{"formula": "MoCp2 adsorbed on Si-terminated Mo3Si(110)", "xc": "rev-vdW-DF2", "smallest bond length between Mo of the adsorbate and Si of the surface [Å]": 2.48, "shortest Mo(adsorbate)–Mo(surface) bond length [Å]": 2.88, "smallest bond length between C of the adsorbate and Mo of the surface [Å]": 2.34, "smallest bond length between C of the adsorbate and Si of the surface [Å]": 1.98, "r_max(Mo–C), adsorbate-internal bonds [Å]": 2.37, "d_max(C-C) within the adsorbate [Å]": 1.52}
{"formula": "MoH2Cp adsorbed on Si-terminated Mo5Si3(110)", "xc": "rev-vdW-DF2", "smallest bond length between Mo of the adsorbate and Si of the surface [Å]": 2.50, "shortest Mo(adsorbate)–Mo(surface) bond length [Å]": 3.05, "smallest bond length between H of the adsorbate and Mo of the surface [Å]": 1.90, "r_max(Mo–C), adsorbate-internal bonds [Å]": 2.34, "adsorbate C–C bond length [Å]": 1.43, "Mo-H bond length of the adsorbed species [Å]": 1.86}
{"formula": "MoO2I adsorbed on Si-terminated hexagonal MoSi2(10-11)", "xc": "rev-vdW-DF2", "smallest bond length between Mo of the adsorbate and Si of the surface [Å]": 2.46, "shortest Mo(adsorbate)–Mo(surface) bond length [Å]": 2.79, "smallest bond length between O of the adsorbate and Si of the surface [Å]": 1.68, "smallest bond length between O of the adsorbate and Mo of the surface [Å]": 2.18, "Mo-I bond length of the adsorbed species [Å]": 2.64, "r_max(Mo–O), adsorbate-internal bonds [Å]": 1.99}